Simulation summary

At the HSE06 ΔSCF on r2SCAN+rVV10 geometries level, a C atom (in C5O5W; bonded to O and W; C-O 1.14 Å, C-W 2.07 Å; one of 4 alike) of the adsorbed product of the step W(CO)6 → W(CO)5* + CO on surface-hydroxylated m-HfO₂(1̄11) (2.3 OH_t and 2.3 OH_br per nm²) (areal coverage of 0.76 per square nanometer) (remark: its lab check passed, but had no case like this; the product may have lower forms) shows a BE(C 1s) relative to E_vac of the surface prior to adsorption (single-line experimental calibration) of 292.53 eV.

At the PBEsol ΔSCF on r2SCAN+rVV10 geometries level, a C atom (in C8H17FeN2; bonded to H, N and 2 C; one of 2 alike) of the adsorbed product of the step O-H* + Fe(iPr-amd)2 → O-Fe(iPr-amd)* + HiPr-amd (iPr-amd = N,N'-diisopropylacetamidinato) on silanol-terminated SiO₂ (α-cristobalite, (101) face) with 4.9 single ≡Si–OH sites per nm² (areal coverage of 0.61 per square nanometer) (remark: its lab check passed, but had no case like this; the product may have lower forms; less sure, as electrons probably drifted into a level that the hole pulls down) shows a BE(C 1s) relative to E_vac of the surface prior to adsorption (single-line experimental calibration) of 290.98 eV.

According to PBEsol ΔSCF on r2SCAN+rVV10 geometries, a C atom (bonded to O and Mo, and to N of the surface; C-O 1.33 Å, C-Mo 2.22 Å, C-surface N 1.35 Å) of intact adsorbed Mo(CO)6 on bare AlN(10-10) (coverage 1.08 per nm²) (remark: its lab check passed, but had no case like this; a bond of the surface opens; less sure, as electrons probably drifted into a level that the hole pulls down) has a BE(C 1s) relative to E_vac of the surface prior to adsorption (single-line experimental calibration) of 290.94 eV.

At the PBEsol ΔSCF on r2SCAN+rVV10 geometries level, a C atom (bonded to 2 H, C and Al; C-C 1.54 Å, C-Al 1.97 Å; one of 2 alike) of intact adsorbed AlEt3 on β-Si₃N₄ (0001) facet functionalized with OH at 6.0/nm² and NH at 6.0/nm² (areal coverage of 0.67 per square nanometer) (remark: its lab check passed, but had no case like this; the surface is metastable, as it has a lower form) shows a BE(C 1s) relative to E_vac of the surface prior to adsorption (single-line experimental calibration) of 288.28 eV.

According to PBEsol ΔSCF on r2SCAN+rVV10 geometries, a C atom (bonded to 3 H and C; one of 4 alike) of intact adsorbed SiH2(NEt2)2 on Ru(0001) with 1 ML of H in fcc sites (areal coverage of 0.63 per square nanometer) (remark: its lab check passed, but had no case like this; at best metastable, as a reacted form is lower) has a binding energy of the C 1s photoemission line (zero at the Fermi level, calibrated using one measured line) of 284.65 eV.

At the PBEsol ΔSCF on r2SCAN+rVV10 geometries level, a C atom (in CH3; bonded to 3 H, and to Si of the surface) of reacted AlMe2Cl (split into CH3AlCl (on Si) and CH3 (on Si)) on bare Si(111), with adatoms and rest atoms (2×2) (areal coverage of 0.65 per square nanometer) (remark: its lab check passed, but had no case like this; the real surface's full reconstruction is left out; other products may be lower) shows a BE(C 1s) relative to E_vac of the surface prior to adsorption (single-line experimental calibration) of 289.00 eV.

At the PBEsol ΔSCF on r2SCAN+rVV10 geometries level, a C atom (bonded to 3 F and C) of intact adsorbed CF3COOH on bare monoclinic ZrO2(-111) (coverage 0.75 per nm²) (remark: its lab check passed, but had no case like this; at best metastable, as a reacted form is lower; a bond of the surface opens) shows a BE(C 1s) relative to E_vac of the surface prior to adsorption (single-line experimental calibration) of 296.74 eV.

At the PBEsol ΔSCF on r2SCAN+rVV10 geometries level, a C atom (in C6H18N3O3Ti; bonded to 2 H, N and O) of the adsorbed product of the step O-Ti(NMe2)3* + O3 → O-Ti(NMe2)2(NMeCH2-OOOH)* (earlier: Ti(NMe2)4 binds at O-H and loses NMe2 as HNMe2) on hydroxylated (001) face of anatase-phase TiO₂ bearing 4.7 terminal OH groups per square nanometer (areal coverage of 0.78 per square nanometer) (remark: its lab check passed, but had no case like this; the real surface's full reconstruction is left out; the product may have lower forms) shows a BE(C 1s) relative to E_vac of the surface prior to adsorption (single-line experimental calibration) of 291.93 eV.